grain-boundary Mg in fcc Al (Σ13 symmetric tilt, plane (510), axis [001]), boundary loaded with 0.82 solute atoms per nm²; DFT-r2SCAN (remark: this method missed its lab check); segregation energy from its most stable site in bulk Al (negative if bound) (most stable site): -0.62 eV